DFT results

beryllium (P63/mmc), P = 10 GPa / PBE+D3 / ρ0λ along c 24.48 10⁻¹⁶ Ω m²
In2La (P63/mmc) / DFT (PBEsol) / ρ0λ along c 12.21 10⁻¹⁶ Ω m²
Nb2W3 (R-3m), fixed W3Mo2 cell / r2SCAN meta-GGA / ρ0λ along c 8.088 10⁻¹⁶ Ω m²
TiMoC (I-4m2), on the lattice of VMoC / DFT (PBEsol) / ρ0λ along c 15.51 10⁻¹⁶ Ω m²
Pd5Sr (P6/mmm) / DFT (PBEsol) / ρ0λ along c 6.981 10⁻¹⁶ Ω m²
Al2Ge2La (P-3m1), under uniaxial strain of +1% in the [0001] direction / DFT (PBEsol) / ρ0λ along c 56.05 10⁻¹⁶ Ω m² / strain energy 0.642 meV per atom / tension-positive uniaxial stress 0.813 GPa
Hf2ZrC3 (P-3m1) / r2SCAN meta-GGA / ρ0λ along c 28.96 10⁻¹⁶ Ω m²
aluminum diboride (P6/mmm) / vdW-DF-cx / ρ0λ along c 6.787 10⁻¹⁶ Ω m²
L11 CuPt, (0001) in-plane biaxial strain of +2% / r2SCAN meta-GGA / ρ0λ along c 18.31 10⁻¹⁶ Ω m² / average in-plane normal stress (+ tensile, − compressive) 6.857 GPa
yttrium disilicide (R-3m) / DFT (PBEsol) / ρ0λ along c 24.21 10⁻¹⁶ Ω m²
body-centered tetragonal indium / r2SCAN meta-GGA / ρ0λ along c 7.765 10⁻¹⁶ Ω m²
HfN3Ti2 (P-3m1), fixed HfZr2N3 cell / DFT (PBEsol) / ρ0λ along c 11.90 10⁻¹⁶ Ω m²